Calculated properties

cubic Rh4Co4Hg4Al3Ga [P-43m, No. 215], pressurized to 1.5 GPa by r²SCAN → spin polarisation near the Fermi level -26.44 %, largest spin moment on one atom 1.540 μB